DFT results

Within PET-OMAD-S+D3(BJ) (machine-learned potential), Ga2AlAs2Sb (Cm) (-0.75% uniaxial strain along [001]) is found to have an energy relative to the unstrained cell of 0.245 meV/atom and a uniaxial stress, positive in tension of -0.447 GPa.
Cd2HgSTe2 (Imm2) (uniaxially strained by -1.6% along [001]) was studied in LDA, where its energy relative to the unstrained cell equals 0.584 meV/atom and its uniaxial stress, positive in tension equals -0.380 GPa.
Within r2SCAN, alpha-LiGaO2 (R-3m) (-1.2% uniaxial strain along [11-20]) is found to have an energy relative to the unstrained cell of 1.277 meV/atom and a uniaxial stress, positive in tension of -3.959 GPa.
MgMn5S3Se3 (P3m1) (+3% biaxial strain in the (10-10) plane, other dimensions held) was studied in MACE-MPA-0 (machine-learned potential), where its energy relative to the unstrained cell equals 13.35 meV/atom and its mean in-plane stress, positive in tension equals 2.795 GPa.